When an ordered monolayer of the carboxylic acid C13H26O2 (R-COOH → RCOO* + H*, R = dodecyl, H* on a surface anion) on unpassivated (10-10) face of wurtzite ZnO (2.98 molecules per nm², 1 per cell) is calculated with rev-vdW-DF2, the tail gauche bond count is 0 per cell, the mean number of surface anchoring bonds is 2 per molecule and the mean O_ads–Zn_surf bond length is 2.01 angstrom.